Calculated properties

Within GGA-PBEsol, TiO2 (titania) in P4_2/mnm (rutile-type, [001] uniaxial tension, all other stress components relaxed) (remark: past the first instability in r2SCAN) is found to have a true tensile stress (at 15% tensile strain) of 36.6 GPa, a true tensile stress (at 17.5% tensile strain) of 39.9 GPa, a true tensile stress (at 20% tensile strain) of 42.7 GPa, a true tensile stress (at 22.5% tensile strain) of 45.0 GPa, a true tensile stress (at 25% tensile strain) of 47.0 GPa and a true tensile stress (at 27.5% tensile strain) of 48.6 GPa.
Within r²SCAN, wurtzite GaN with Sr on 12.5% of the cation sites and Hf on 12.5% of the cation sites (stress-free, one quasi-random Ga36Sr6Hf6N48 cell, lowest unconstrained path found for polarization reversal in 48 formula units) (remark: not checked against measurements) is found to have a switching barrier of 63.7 meV per formula unit.